With rev-vdW-DF2, we obtain for monoclinic W2TiS5Te (Cm) a ΔE_f of -0.9 eV atom⁻¹. Calculations on rhombohedral Pb3Cd2S3Te2 (R3m) with PET-MAD-S 1.6 (machine-learned potential) yield a ΔE_f of -0.6 eV atom⁻¹. With DFT (PBEsol), we obtain for CoB2 (Pmmn) a ΔE_f of -0.2 eV atom⁻¹. With PET-OMAD-S (machine-learned potential), we obtain for tetragonal B2In3N4P (I-4m2) a ΔE_f of 0.0 eV atom⁻¹. Calculations on monoclinic FeCo3Ru4Ni6 (Pm) with DFT (PBEsol) yield a ΔE_f of 0.1 eV atom⁻¹. With r2SCAN meta-GGA, we obtain for PbCdSn2Se4 (Imma) a ΔE_f of -0.5 eV atom⁻¹. Calculations on rhombohedral Hf2Se3 (R-3) with MS-B86bl (remark: doubtful: it includes the strain energy of another functional's geometry) yield a ΔE_f of -1.2 eV atom⁻¹. Calculations on monoclinic TiTa2W8 (C2/m) with vdW-DF-cx (remark: doubtful: it includes the strain energy of another functional's geometry) yield a ΔE_f of -0.1 eV atom⁻¹. Calculations on tetragonal URh2Si2 (P4/nmm) with DFT-LDA yield a ΔE_f of -0.7 eV atom⁻¹. Calculations on tetragonal Pt5Au (P4/mmm) with HSE06 hybrid DFT yield a ΔE_f of 0.0 eV atom⁻¹. With MACE-MPA-0+D3(BJ) (machine-learned potential), we obtain for MgHg3Se3Te (Amm2) a ΔE_f of -0.4 eV atom⁻¹. Calculations on monoclinic Cs4CdZnSn2 (C2/m) with r2SCAN meta-GGA yield a ΔE_f of -0.3 eV atom⁻¹.